When K10Ge(PO4)4 (space group P1) is calculated with r2SCAN+rVV10, the average volume per atom is 16.5 A^3/atom.
We ran r2SCAN+rVV10 on Sr11GaBi6Sb3 (space group No. 45) and found that its ρ_calc is 6.01 g/cm^3, its energy above the lowest-energy combination of other phases is -25 meV/atom and its cohesive energy is 3.42 eV atom⁻¹.
When Sc2Si4O11 (space group No. 2) is calculated with DFT (r2SCAN), the ρ_calc is 3.22 g/cm^3, the energy above the lowest-energy combination of other phases is 33 meV/atom and the cohesive energy is 6.67 eV atom⁻¹.
We ran DFT (r2SCAN) on LiLu2CH3 (space group No. 194) and found that its bulk modulus is 73 GPa.
When TiReGe (space group P-62m) is calculated with DFT (r2SCAN), the average volume per atom is 15.0 A^3/atom.
When Ti3TcZn (space group No. 107) is calculated with DFT (r2SCAN), the energy above the lowest-energy combination of other phases is 20 meV/atom and the DOS at the Fermi level is 0.89 per eV per atom.
When DyLuO2S (space group No. 156) is calculated with DFT (r2SCAN) (remark: 4f moments left out), the magnetic moment is 0.00 μB per atom.
We ran perturbation theory for the dielectric response (r2SCAN) on Ba4InSb3O12 (space group No. 123) and found that its ε∞ (polaron model input) is 5.52.
Experimentally, SnSe (SOL-B) has a formation enthalpy of -0.49 eV/atom (298 K). We ran HSEsol on rock-salt SnSe (space group No. 225) and found that its formation energy per atom is -0.42 eV atom⁻¹.
When K3MoO4 (space group No. 2) is calculated with Boltzmann equation in r2SCAN+U (remark: without scattering by spins), the κ_lat anisotropy ratio (max/min) at 300 K from BTE calculations using r2SCAN with a Hubbard U correction is 1.67, the smallest principal value of the lattice thermal conductivity tensor at 300 K from the Boltzmann transport equation with r²SCAN+U is 1.12 W/(m·K) and the average lattice thermal conductivity at 300 K (r2SCAN+U) is 1.48 W/(m·K).
When BeGaAsTe (space group No. 31) is calculated with hybrid DFT (HSE06), the n-type Fermi surface complexity factor Nv*K* from HSE06 is 1.7, the HSE06 conduction-band effective mass in the light-mass direction is 0.14 m0, the maximum eigenvalue of the electron effective mass tensor at the HSE06 level is 1.12 m0, the minimum vertical separation between the two lowest conduction bands near the CBM (HSE06) is 0.03 eV, the assured Fermi surface complexity factor for electrons from HSE06 is 1.6 and the assured electron density-of-states effective mass (HSE06) is 0.37 m0.
We ran DFT (r2SCAN) on the InTiS2 (0001) surface (space group No. 194) (remark: perhaps lowered by a distortion) and found that its specific surface energy is 0.28 J/m^2.
We ran r2SCAN, for the best-conducting or the mean polarisation on Ta3S4 (space group No. 176) (remark: above a zero of ε1 at 0.92 eV that is too damped to count) and found that its lowest plasmon energy for the electric field along the most conductive direction or averaged over directions is 22.08 eV.
We ran DFT (r2SCAN) on TaReB (space group No. 51) and found that its formation energy per atom is -0.63 eV atom⁻¹.
When Zn4Sn2SeS3Cl8 (space group No. 6) is calculated with r2SCAN+rVV10 with independent particles and HSE06's gap, where absorption reaches 1 per μm (remark: by direct transitions alone, 0.62 eV above the indirect gap), the E(α = 1 μm⁻¹) is 2.73 eV.
When TiFeCo2 (space group No. 225) is calculated with DFT (r2SCAN), the ρ_calc is 7.46 g/cm^3, the energy above the lowest-energy combination of other phases is 7 meV/atom, the cohesive energy is 5.01 eV atom⁻¹ and the DOS at the Fermi level is 0.46 per eV per atom.